With DFT-PBE, we obtain for trigonal GaAlNP (P3m1, No. 156) (+2% biaxial strain in the (0001) plane) a computed electronic band gap of 0.00 eV.

Calculations on tetragonal In2PAs (P-4m2, No. 115) with HSE03 yield a computed electronic band gap of 0.69 eV.